First-principles data

At the r²SCAN level, Pb_Ti at the unstable stacking fault along the 1/3[-12-10] slip path on (10-10) in Ti (#194) (remark: this method probably overstates the magnetism) shows a nearest-neighbour distance of Pb at the site closest to the fault plane of 2.84 Å and a nearest-neighbor distance of Pb far from the fault of 2.924 Å.